{"formula": "monoclinic AcCo4O8", "sg": "C2/m", "xc": "r2SCAN+U", "O 2p orbital occupancy per atom": 4.9, "DOS-weighted average of E − E_VBM over occupied O 2p states [eV]": -3.35}
{"formula": "monoclinic C6F4N3S2", "sg": "C2/c", "xc": "r2SCAN+rVV10", "C 2p orbital occupancy per atom": 2.0, "DOS-weighted average of E − E_VBM over occupied C 2p states [eV]": -7.04, "N 2p orbital occupancy per atom": 3.3, "DOS-weighted average of E − E_VBM over occupied N 2p states [eV]": -4.69, "S 3p orbital occupancy per atom": 3.5, "DOS-weighted average of E − E_VBM over occupied S 3p states [eV]": -4.72}
{"formula": "monoclinic DyAg(C2O4)(SO4)·H2O", "sg": "C2/m", "xc": "r2SCAN+rVV10", "Ag 4d orbital occupancy per atom": 9.9, "DOS-weighted average of E − E_VBM over occupied Ag 4d states [eV]": -1.28, "Dy 5d orbital occupancy per atom": 1.2, "DOS-weighted average of E − E_VBM over occupied Dy 5d states [eV]": -5.00, "H 1s orbital occupancy per atom": 0.3, "DOS-weighted average of E − E_VBM over occupied H 1s states [eV]": -7.84}
{"formula": "hexagonal FeS6Ta3", "sg": "P6_322", "xc": "r²SCAN", "Fe 3d orbital occupancy per atom": 6.4, "Fe 3d-band center vs. E_F (occupied states) [eV]": -2.98, "Ta 5d orbital occupancy per atom": 4.0, "S 3p orbital occupancy per atom": 4.5, "S 3p-band center vs. E_F (occupied states) [eV]": -4.14}
{"formula": "trigonal BaF6NiSr", "sg": "P-31c", "xc": "r2SCAN+U", "Ba 5p orbital occupancy per atom": 5.9, "DOS-weighted average of E − E_VBM over occupied Ba 5p states [eV]": -9.69, "Ni 3d orbital occupancy per atom": 8.1, "DOS-weighted average of E − E_VBM over occupied Ni 3d states [eV]": -1.34, "F 2p orbital occupancy per atom": 5.8, "DOS-weighted average of E − E_VBM over occupied F 2p states [eV]": -2.30}
{"formula": "tetragonal BaRhSn5", "sg": "P4/mmm", "xc": "r²SCAN", "Sn 5p orbital occupancy per atom": 2.6, "Sn 5p-band center vs. E_F (occupied states) [eV]": -2.95}
{"formula": "monoclinic IrO6SrV", "sg": "C2", "xc": "r²SCAN", "Ir 5d orbital occupancy per atom": 6.3, "DOS-weighted average of E − E_VBM over occupied Ir 5d states [eV]": -4.31, "V 3d orbital occupancy per atom": 2.9, "DOS-weighted average of E − E_VBM over occupied V 3d states [eV]": -4.40, "O 2p orbital occupancy per atom": 4.9, "DOS-weighted average of E − E_VBM over occupied O 2p states [eV]": -3.68}
{"formula": "Ca2Fe2As2N", "sg": "C2/m", "xc": "r²SCAN", "N 2p orbital occupancy per atom": 4.5, "DOS-weighted average of E − E_VBM over occupied N 2p states [eV]": -3.87}
{"formula": "hexagonal As4CaCo3Rh3", "sg": "P-6m2", "xc": "r²SCAN", "As 4p orbital occupancy per atom": 3.7, "As 4p-band center vs. E_F (occupied states) [eV]": -4.75}
{"formula": "monoclinic Li2Se4SnU", "sg": "P2/m", "xc": "r²SCAN", "U 6d orbital occupancy per atom": 2.4, "U 5f orbital occupancy per atom": 2.9, "DOS-weighted average of E − E_VBM over occupied U 5f states [eV]": -0.90, "Sn 5s orbital occupancy per atom": 1.9, "DOS-weighted average of E − E_VBM over occupied Sn 5s states [eV]": -5.43, "Sn 5p orbital occupancy per atom": 1.7}
{"formula": "cubic Br6Cs2MnTl", "sg": "Fm-3m", "xc": "r2SCAN+U+rVV10", "Cs 5p orbital occupancy per atom": 6.0, "Cs 5p-band center vs. E_F (occupied states) [eV]": -7.72, "Tl 6s orbital occupancy per atom": 1.6, "Tl 6s-band center vs. E_F (occupied states) [eV]": -4.60, "Tl 6p orbital occupancy per atom": 1.2, "Mn 3d orbital occupancy per atom": 5.2}
{"formula": "hexagonal cadmium hydroxide chloride (Cd(OH)Cl)", "sg": "P6_3mc", "xc": "r2SCAN+rVV10", "Cl 3p orbital occupancy per atom": 5.7, "DOS-weighted average of E − E_VBM over occupied Cl 3p states [eV]": -1.43}